Simulation summary

Y4BiTe3 (space group I4/mmm), Bi(Te)^{0} (site 1 of 2), relative to the pure elements, supercell of 40 atoms; TM (remark: doubtful: it includes the strain energy of another functional's geometry); formation energy: 0.8 eV